DD-r2SCANH run on NaH₆PO₆ (P2₁2₁2₁) finished: theoretical band gap = 10.29 eV
RPA@r2SCAN run on Na₂O (P3̄m1) finished: formation energy = -1.27 eV/atom; vs measured: Na2O (α, cubic): formation enthalpy = -418 kJ/mol (298 K)
SevenNet-0 (machine-learned potential) run on Zn₇S₃SeTe₃ (R3m) (remark: without LO-TO splitting) finished: highest zone-center phonon frequency = 226 cm-1
SCAN+rVV10 run on CuH₄WNTe₄ (I4̄) finished: volume = 20.5 Å³/atom
DFT-r2SCAN run on NiIr₃Si₂ (P4̄m2) finished: density of states within about 0.4 eV of the Fermi level = 0.569 states/eV per atom
SevenNet-0 (machine-learned potential) run on Pb2SnS3 (Immm), started as Imm2 (remark: doubtful: the cell's symmetry or starting geometry may have kept it from a lower structure) finished: energy relative to the Immm structure = 0.00 meV/atom
DFT-PBEsol run on PtV₃B₄ (Pmmm), biaxial ε∥ = -1.5%, (001) plane finished: volume = 9.2 Å³/atom
HSE06+D3 run on CO₂ (P4₂/mnm), pressure: 6 GPa finished: mean electron effective mass = 0.78 m_e